Calculated properties

r2SCAN meta-GGA predicts that an O atom (bonded to 2 Ga and 1 Zn at 1.85 to 1.96 Å) in amorphous InGaZnO4 (defect-free, melt-quenched sample 5) (remark: such values missed their lab check; a learned potential made the glass) has a C_Q(¹⁷O) of 5.91 MHz and an electric field gradient asymmetry parameter of 0.65.